First-principles data

rhombohedral ordered InP0.8Sb0.2 (R3m) by r2SCAN+rVV10 → average volume per atom 27.2 Å3/atom
cubic CaMg3Se4 (Pm-3m) by r2SCAN → lattice thermal conductivity at 300 K, averaged over x, y and z 4.801 W/mK, mean phonon thermal conductivity κ_ph at 300 K, excluding phonon-isotope scattering 4.890 W/mK
rhombohedral aluminium carbide (R-3m), +3.38% [1-100]/[0001] shear strain by LDA → strain-induced change in total energy 4.412 meV/atom, shearing stress (τ) 3.733 GPa
rhombohedral CaYIrRh3 (R3m) by CHGNet 0.3.0 (machine-learned potential) → frequency of the lowest Γ-point optical mode (negative values denote imaginary frequencies) 62.44 cm-1
monoclinic ordered Si0.25Ge0.75Cl2 (Pm) by rVV10 (remark: doubtful) → effective mass of electrons 0.29 m₀
monoclinic Au2InAlS2Se2 (C2) by PBEsol → m_h* (harmonic average over directions) 1.034 m₀, Voigt–Reuss–Hill shear modulus 10.14 GPa, E_VRH 28.06 GPa, Poisson's ratio ν_H in the Hill approximation 0.384, polycrystalline longitudinal sound velocity 2.852 km/s
InAlP2 (I-42d), -1.5% biaxial strain in the (001) plane by r2SCAN (remark: without LO-TO splitting) → ω_max(Γ) 450 cm-1
cubic CaSrGe (F-43m) by HSE06 → calculated minimum direct energy gap 0.925 eV, m_h* (harmonic average over directions) 0.570 m₀